Calculated properties

Task: estimate the r2SCAN result for Zn₃Pt₂MgSi₂ (space group P3m1).
Answer: small-sphere absorption in water over the 400–700 nm range 12 μm²/μm³ and small-sphere absorption in water over the 700–1350 nm range 5.8 μm²/μm³

Q: What does r2SCAN+rVV10 give for K9O2Br3F (space group P-3m1)?
A: The small-sphere absorption in water over the 400–700 nm range is 1.3 μm²/μm³ and the small-sphere absorption in water over the 700–1350 nm range is 7.2 μm²/μm³.

Task: estimate the r2SCAN result for Fe₄WNb (space group F4̄3m).
Answer: small-sphere absorption in water over the 400–700 nm range 10 μm²/μm³ and small-sphere absorption in water over the 700–1350 nm range 3.9 μm²/μm³

Q: What does r2SCAN give for Ga₄BeRh₅ (space group P4/mmm)?
A: The small-sphere absorption in water over the 400–700 nm range is 14 μm²/μm³ and the small-sphere absorption in water over the 700–1350 nm range is 6.5 μm²/μm³.

Task: estimate the r2SCAN result for AgSc₂Y (space group Immm).
Answer: small-sphere absorption in water over the 400–700 nm range 25 μm²/μm³ and small-sphere absorption in water over the 700–1350 nm range 7.6 μm²/μm³

Q: What does r2SCAN give for Ag₆GeO₈Se (space group I4₁/amd)?
A: The small-sphere absorption in water over the 400–700 nm range is 5.8 μm²/μm³ and the small-sphere absorption in water over the 700–1350 nm range is 1.5 μm²/μm³.

Task: estimate the r2SCAN result for La3CuAl (space group C2/m).
Answer: small-sphere absorption in water over the 400–700 nm range 18 μm²/μm³ and small-sphere absorption in water over the 700–1350 nm range 4.5 μm²/μm³

Q: What does r2SCAN give for Sr3Ni6As2P4 (space group Immm)?
A: The small-sphere absorption in water over the 400–700 nm range is 30 μm²/μm³ and the small-sphere absorption in water over the 700–1350 nm range is 8.9 μm²/μm³.

Task: estimate the r2SCAN result for TaSnO₃ (space group C2).
Answer: small-sphere absorption in water over the 400–700 nm range 16 μm²/μm³ and small-sphere absorption in water over the 700–1350 nm range 3.9 μm²/μm³

Task: estimate the r2SCAN result for GaMg₆Ca (space group Amm2).
Answer: small-sphere absorption in water over the 400–700 nm range 10 μm²/μm³ and small-sphere absorption in water over the 700–1350 nm range 1.9 μm²/μm³

Q: What does r2SCAN give for T2-phase Nb₅GeB₂?
A: The small-sphere absorption in water over the 400–700 nm range is 12 μm²/μm³ and the small-sphere absorption in water over the 700–1350 nm range is 4.2 μm²/μm³.

Task: estimate the r2SCAN result for WNb₃B₄ (space group Pm).
Answer: small-sphere absorption in water over the 400–700 nm range 13 μm²/μm³ and small-sphere absorption in water over the 700–1350 nm range 5.3 μm²/μm³

Task: estimate the r2SCAN result for Au₉Ag₂Ca (space group R3̄m).
Answer: small-sphere absorption in water over the 400–700 nm range 26 μm²/μm³ and small-sphere absorption in water over the 700–1350 nm range 4.7 μm²/μm³

Q: What does r2SCAN give for ZnFeMnN (space group R3m)?
A: The small-sphere absorption in water over the 400–700 nm range is 16 μm²/μm³ and the small-sphere absorption in water over the 700–1350 nm range is 5.1 μm²/μm³.

Task: estimate the r2SCAN result for GaMgSr₂ (space group P4/mmm).
Answer: small-sphere absorption in water over the 400–700 nm range 35 μm²/μm³ and small-sphere absorption in water over the 700–1350 nm range 6.8 μm²/μm³

Q: What does r2SCAN give for Pd₅YP₂ (space group Immm)?
A: The small-sphere absorption in water over the 400–700 nm range is 20 μm²/μm³ and the small-sphere absorption in water over the 700–1350 nm range is 6.5 μm²/μm³.